compound & symmetry & method & net magnetization [μB per atom] \\
\hline
rhombohedral BP & R3m & PBE0 & 0.00 \\
orthorhombic Ba$_{3}$Br$_{4}$O & Amm2 & r2SCAN meta-GGA & 0.00 \\
trigonal Cl$_{2}$Ge & P$\bar{3}$ & r2SCAN+rVV10 & 0.00 \\
TlNiTiTe3 & P21/m & r2SCAN+rVV10 & 0.00 \\
cubic RhScTe & F$\bar{4}$3m & r2SCAN meta-GGA & 0.00 \\
monoclinic SeTe$_{2}$ & C2 & optB86b-vdW & 0.00 \\
tetragonal BaCaH$_{6}$Rh$_{2}$ & P4/mmm & r2SCAN meta-GGA & 0.00 \\
orthorhombic GaPdPt & Pnma & r2SCAN meta-GGA & 0.00 \\
hexagonal BHgLiS$_{3}$ & P$\bar{6}$c2 & r2SCAN+rVV10 & 0.00 \\
Hg4SbCl5 & P1 & r2SCAN+rVV10 & 0.00 \\
hexagonal AuPd & P$\bar{6}$m2 & r2SCAN meta-GGA & 0.00 \\
tetragonal CaN$_{2}$Ti & P4/nmm & r2SCAN+rVV10 & 0.00 \\
AgTaS3 & Cmcm & vdW-DF3-opt2 & 0.00 \\
orthorhombic FrO$_{6}$TaU & Pnma & r2SCAN meta-GGA & 0.00 \\
monoclinic BiF$_{4}$Tl & C2/m & r2SCAN+rVV10 & 0.00 \\
orthorhombic AuSTl & Pmma & r2SCAN+rVV10 & 0.00 \\